Computed values

We ran DD-PBE0 on HSE06 geometries on a complex of nitrogen replacing oxygen and magnesium replacing silicon in α-quartz SiO₂ [P3₂21, no. 154] (charge +2, spin 1/2, about C1 symmetry, nucleus: Mg with 4 O at 1.82 to 2.14 Å, part of the defect, 2.88 Å from the atom with the most spin) (remark: the isotropic part lacks core polarization) and found that its isotropic ²⁵Mg hyperfine coupling a is -2.37 MHz and its axial ²⁵Mg hyperfine coupling b (A∥ = a + 2b) is -0.29 MHz.

When a complex of a magnesium vacancy and nitrogen replacing oxygen in rock-salt MgO (charge -2, spin 1/2, about C4v symmetry, nucleus: Mg with 5 O at 2.07 to 2.11 Å and 1 N at 2.10 Å, 2.1 Å from the atom with the most spin) is calculated with HSE06 (remark: the isotropic part lacks core polarization), the isotropic ²⁵Mg hyperfine coupling a is -17.4 MHz and the axial ²⁵Mg hyperfine coupling b (A∥ = a + 2b) is -2.82 MHz.

We ran DD-PBE0 on HSE06 geometries on magnesium replacing aluminum in alpha-Al₂O₃ [R-3c, no. 167] (charge 0, spin 1/2, about C1 symmetry, nucleus: Mg with 6 O at 1.90 to 2.34 Å, part of the defect, 2.34 Å from the atom with the most spin) (remark: the isotropic part lacks core polarization) and found that its isotropic ²⁵Mg hyperfine coupling a is 2.42 MHz and its axial ²⁵Mg hyperfine coupling b (A∥ = a + 2b) is -0.44 MHz.

When a complex of a silicon vacancy and magnesium replacing silicon in 4H-SiC (4H polytype, charge +1, spin 3/2, on the quasi-cubic site of Si and the quasi-cubic site of Si, about C1 symmetry, nucleus: Mg with 4 C at 2.10 to 2.49 Å, part of the defect, 3.6 Å from the atom with the most spin) is calculated with HSE06 (remark: a state with opposed spins is lower; the ground state is unsure; the isotropic part lacks core polarization), the isotropic ²⁵Mg hyperfine coupling a is 3.03 MHz and the axial ²⁵Mg hyperfine coupling b (A∥ = a + 2b) is -1.02 MHz.

We ran DD-PBE0 on HSE06 geometries on a complex of an oxygen vacancy and magnesium replacing hafnium in monoclinic HfO₂ [P2₁/c, no. 14] (charge +1, spin 1/2, on the O site with 3 Hf at a mean 2.08 Å, about C1 symmetry, nucleus: Mg with 6 O at 2.07 to 2.18 Å, part of the defect, 2.18 Å from the atom with the most spin) (remark: this charge is never the stable one; the isotropic part lacks core polarization) and found that its isotropic ²⁵Mg hyperfine coupling a is 2.45 MHz and its axial ²⁵Mg hyperfine coupling b (A∥ = a + 2b) is -0.33 MHz.

We ran DD-PBE0 on HSE06 geometries on magnesium replacing silicon in beta-Si₃N₄ (charge -1, spin 1/2, about Cs symmetry, nucleus: Mg with 4 N at 1.93 to 2.01 Å, part of the defect, 2.01 Å from the atom with the most spin) (remark: the isotropic part lacks core polarization) and found that its isotropic ²⁵Mg hyperfine coupling a is 2.71 MHz and its axial ²⁵Mg hyperfine coupling b (A∥ = a + 2b) is -0.17 MHz.